Simulation summary

crystal; symmetry; functional; result
Zr2FeRh; P4/mmm; r²SCAN; maximum sphere-projected spin moment 1.88 Bohr magnetons
triclinic Br8Fe2HgRb; P-1; r2SCAN+U+rVV10; "maximum sphere-projected spin moment 3.88 Bohr magnetons; stabilization energy of the best altermagnetic state over the best competing magnetic state -5.4 meV per magnetic atom"
FeAl2; Pnma; r²SCAN; "maximum sphere-projected spin moment 1.79 Bohr magnetons; stabilization energy of the best altermagnetic state over the best competing magnetic state -68 meV per magnetic atom"
tetragonal AlMnV; I4mm; r²SCAN; maximum sphere-projected spin moment 2.90 Bohr magnetons